First-principles data

According to r2SCAN+rVV10, the reaction GaH(g) + H* → GaH2* (insertion in a surface bond) at a surface N atom on hydrogen-covered InN(000-1) (H on three top atoms in four, 1.30 nm² cell) has a Bader charge of the reacting N atom at the transition state of -1.41 e, a Bader charge of the reacting H atom at the transition state of -0.03 e and a Bader charge of the reacting Ga atom at the transition state of 0.89 e.